## amorphous In-Ga-Zn-O (In:Ga:Zn = 3:2:1), O atom (bonded to 2 In and 1 Ga; 3.62 Å from the defect) at interstitial H (charge -1; as a hydroxyl; nearest metals Ga at 2.4 Å, In at 2.7 Å, Ga at 2.8 Å, Ga at 3.0 Å and Ga at 3.0 Å)
r²SCAN results
remark: not checked against measurements; a learned potential made the glass; metals trap two of the electrons, and in HSE06 such forms are almost never as stable as charge +1; without the cell's charged background, about 0.2 eV higher per unit of positive charge; with the core hole its sign may differ
initial-state O 1s binding-energy shift (relative to its element's mean in the defect-free film): -0.79 eV
initial-state O 1s binding-energy shift (relative to the same atom without the defect): -0.03 eV

## amorphous Si3N4 with 4.3 NH2 and 4.3 NH per nm², reaction N-H* + Hf(NMe2)4 → N-Hf(NMe2)3* + HNMe2 (first ligand exchange), 1.16 nm² cell
ωB97M-V//r2SCAN+rVV10 results
remark: r2SCAN+rVV10 missed its lab check on barriers; its edge-sharing tetrahedra may be unusually reactive; one patch of a glass that a learned potential made; the path ends above the lowest product, and the step's own rise may be far lower
overall barrier (largest rise from any state to a later one, desorption included): 0.78 eV

## monoclinic hafnia, copper interstitial defect adjacent to scandium on the hafnium site (Cuᵢ–Sc_{Hf}), total magnetization (μB): 0 for q = +2, 1 for q = +1
DD-r2SCAN results
remark: the host also self-traps holes; such values missed their lab check
vertical emission energy if radiative (hole capture at charge +1): 0.13 eV
vertical photoionization energy (hole release from charge +2): 2.35 eV

## AlN(0001) with a 3:4 ratio of adsorbed F to top-layer Al, surface Al atom (bonded to F and 3 N; 1.7 Å below the adsorbate-free surface's top heavy atom) beside intact adsorbed GaMe3, surface coverage 1.00 nm⁻²
r2SCAN ΔSCF on r2SCAN+rVV10 geometries results
remark: its lab check passed, but had no case like this; the slab has an unscreened polarization field; the slab's own field lowers the top's lines by roughly 0.55 eV against the substrate's; at best metastable, as a reacted form is lower; a bond of the surface opens
core-level Al 2p3/2 binding-energy shift (relative to the substrate's own line): -0.44 eV
initial-state part of the Al 2p3/2 shift (relative to the substrate's own line): -0.84 eV

## non-crystalline Si₂N₂O with functional groups at areal densities of 1.7 nm⁻² (NH₂), 3.4 nm⁻² (OH) and 3.4 nm⁻² (NH), etch step (*N)(*O)2Si(NH2) + HF(g) + H2O(g) → (*N)(*O)2SiF + H2O(g) + NH3(g) (HF replacing NH2, with H2O as the proton's relay), 1.18 nm² slab cell, reaction at the Si with starting bonds of 1.63 and 1.64 Å to O and 1.71 and 1.72 Å to N, of which the 1.71 Å one is cleaved
rev-vdW-DF2//r2SCAN+rVV10 results
remark: not checked against measurements; one patch of a glass that a learned potential made; one site of one small amorphous model; the surface is metastable, as it has a lower form
co-adsorption energy of both molecules before reaction (negative if bound): -1.64 eV

## RuCl4 adsorbed on Ru/Si-terminated CsCl-type RuSi(110) precovered with 14.4 Si per nm², 0.97 nm² cell
RPBE//rev-vdW-DF2 results
remark: the same calculation in rev-vdW-DF2 missed its lab check on clean surfaces
adsorption energy (negative if bound): -2.52 eV
change in adsorption energy from the clean surface (positive if weaker): -0.18 eV

## V_Ga near the interface of Al₂SiO₅ with the (0001) face of GaN, 6.1 Å inside GaN from its Ga-polar (0001) interface with Al₂SiO₅ (interface 1), bonded to 4 N
HISS results
remark: one site in one model; the same calculation in HSE06 missed its lab check
effective correlation energy U (charge -1): 0.48 eV
effective correlation energy U (charge -2): 0.40 eV

## In-Ga-O in the amorphous phase (In:Ga at. ratio 3:1), O atom (bonded to 3 In; 2.70 Å from the defect) at an O vacancy holding one H (charge -1; as H on metal; the missing O was bonded to 4 In; nearest metals In at 1.7 Å, In at 2.3 Å, In at 2.4 Å, In at 2.7 Å and In at 3.2 Å)
HSE06 on r2SCAN geometries results
remark: such values missed their lab check; a learned potential made the glass; it may ionize in a larger cell; metals trap two of the electrons, and in HSE06 such forms are almost never as stable as charge +1
quadrupole coupling C_Q of ¹⁷O: 4.88 MHz